We ran r²SCAN+D3(BJ) on TiVSn2S8 (No. 10) (+2% biaxial (001) strain at constant perpendicular cell length) and found that its N(E) within ~0.4 eV of EF is 0.283 states/eV per atom, its spin polarisation in the vicinity of the Fermi level is 57.77 %, its largest on-site spin moment is 1.151 μ_B, its strain energy is 4.613 meV atom⁻¹ and its avg. in-plane stress (+ = tension) is 1.808 GPa.
When SrLaCd2Si2 (No. 51) is calculated with r²SCAN+rVV10, the N(E) within ~0.4 eV of EF is 0.500 states/eV per atom.